{"formula": "cubic Sc2O3", "sg": "Ia-3", "case": "N on O's site next to a vacancy of Sc, charge +2, on the Sc site with 6 O at 2.08 to 2.16 Å, atom: Sc with 5 O at 2.01 to 2.11 Å, 2.3 Å from the defect", "xc": "r2SCAN meta-GGA", "QTAIM atomic charge of Sc in the ground state [e]": 2.02, "Sc Bader charge variation ΔQ with respect to the perfect lattice [e]": -0.05}
{"formula": "W", "sg": "Pm-3n, no. 223", "case": "vacancy-mediated migration of Sc, on the W sublattice, in a pair with one W vacancy", "xc": "r2SCAN meta-GGA", "q_Bader(Sc) at the transition state [e]": 1.22, "magnetic moment of Sc at the transition state [μB]": 0, "relaxation volume at the saddle point [Å^3]": -1.0, "closest Sc-W contact in the saddle-point configuration [Å]": 2.50}
{"formula": "TiSi", "sg": "Pnma, no. 62", "case": "vacancy-mediated migration of Sc, replacing titanium, paired with a titanium vacancy, with b < c < a", "xc": "r2SCAN meta-GGA", "q_Bader(Sc) at the transition state [e]": 1.40, "magnetic moment of Sc at the transition state [μB]": 0, "relaxation volume at the saddle point [Å^3]": 10.1, "closest Sc-Si contact in the saddle-point configuration [Å]": 2.58, "closest Sc-Ti contact in the saddle-point configuration [Å]": 3.08}
{"formula": "monoclinic ZrO2", "case": "(Cl(O) + Sc(Zr)) complex, charge 0, on the O site with 3 Zr at 2.05 to 2.16 Å, atom: Sc with 6 O at 2.03 to 2.56 Å and 1 Cl at 2.39 Å, part of the defect", "xc": "r2SCAN meta-GGA", "QTAIM atomic charge of Sc in the ground state [e]": 2.06}
{"formula": "Ta2N", "sg": "P-31m", "case": "Sc on Ta's site", "xc": "r2SCAN meta-GGA", "q_Bader(Sc) [e]": 1.50, "Sc magnetic moment [μB]": 0, "V_rel [Å^3]": 1.4, "shortest scandium-nitrogen distance [Å]": 2.19}
{"formula": "wurtzite GaN", "case": "(F(N) + Sc(Ga)) complex, charge +2, atom: Sc with 3 N at 2.02 to 2.05 Å and 1 F at 2.09 Å, part of the defect", "xc": "r2SCAN meta-GGA", "QTAIM atomic charge of Sc in the ground state [e]": 1.90}
{"formula": "Ni3Si", "sg": "Pm-3m, no. 221", "case": "Sc(Si) center", "xc": "r2SCAN meta-GGA", "q_Bader(Sc) [e]": 1.47, "Sc magnetic moment [μB]": 0.03, "V_rel [Å^3]": 7.4, "shortest scandium-nickel distance [Å]": 2.53}
{"formula": "HfC", "sg": "Fm-3m, no. 225", "case": "Sc(Hf) center", "xc": "r2SCAN meta-GGA", "q_Bader(Sc) [e]": 1.73, "Sc magnetic moment [μB]": 0, "V_rel [Å^3]": 0.2, "shortest scandium-carbon distance [Å]": 2.34}